Crystal  Case  Theory  Remark  Result
ZnO (wurtzite), Li content 8.33% and Y content 8.33% of cation sites  zero stress, one Zn40Li4Y4O48 special quasirandom structure (SQS)  r2SCAN  not checked against measurements  a-axis length 3.291 angstrom; unit-cell edge c 5.166 angstrom
zircon-type hafnium silicate  substitutional La impurity at the Hf site paired with a substitutional Al impurity at the Si site (LaHf–AlSi), charge -1, spin 1/2, about C1 symmetry, nucleus: Hf with 8 O at 2.05 to 2.30 Å, 2.05 Å from the atom with the most spin  HSE06  the isotropic part lacks core polarization  ¹⁷⁷Hf isotropic hyperfine parameter a_iso -18.9 MHz; ¹⁷⁷Hf dipolar HFC A_dip (A∥ = A_iso + 2A_dip) 0.38 MHz